harmonic transition-state theory on rev-vdW-DF2 run on dissociation of adsorbed CO into adsorbed C and O atoms on the Si/Ti-terminated Ti5Si3(0001) surface (remark: this method missed its lab check on barriers; the program warned about an electronic state; an adsorbed atom has sunk below the surface) finished: log10 of the reverse rate constant in s⁻¹ at 300 °C, per site at unit coverages = -39.0